Calculated properties

| formula | space group | functional | formation enthalpy [eV/atom] |
|---|---|---|---|
| V2Ru5P | Pbam | r2SCAN | -0.42 |
| PbSnAt4 | P2/m | r²SCAN+rVV10 | -0.47 |
| Ag2CuMnF8 | C2 | r²SCAN+U | -1.91 |
| Rb3PbNp2O9 | P-3m1 | r2SCAN | -2.46 |
| C7H8O | P21 | r²SCAN+rVV10 | -0.17 |
| CsCaErCl6 | P312 | r²SCAN+rVV10 | -2.68 |
| La4Ag3Au | P4/mmm | r2SCAN | -0.41 |
| PdPt2Bi2 | R-3m | r2SCAN | -0.23 |
| RbNpPo2 | R-3m | r²SCAN+rVV10 | -1.16 |
| V4MnRh5 | P4/mmm | r2SCAN | -0.42 |
| Na3PaGe2S6 | C2/m | r2SCAN | -1.19 |
| Ni14AlGe | P4/mmm | r2SCAN | -0.14 |
| Tl2Mn2InS6 | C2/m | r2SCAN | -0.71 |
| MgPd6Cu | P4/mmm | r2SCAN | -0.26 |
| CuZn2IrO6 | P21/c | r2SCAN | -1.05 |
| Zr3C2As | P63/mmc | r2SCAN | -1.11 |
| Na2AgSrF8 | P-1 | r2SCAN | -2.45 |
| KPbVCl6 | P312 | r²SCAN+U+rVV10 | -1.60 |
| La5RuAg4 | P4/mmm | r2SCAN | -0.24 |
| CsInP2O7 (cesium indium diphosphate) | P21/c | r2SCAN | -2.39 |
| Y3Co2Ag | P4/mmm | r2SCAN | -0.19 |
| Y3Co4 | Immm | r2SCAN | -0.10 |
| Ba2YPoO6 | R-3 | r2SCAN | -2.60 |
| K3Y3TiSe8 | R-3m | r²SCAN+rVV10 | -1.86 |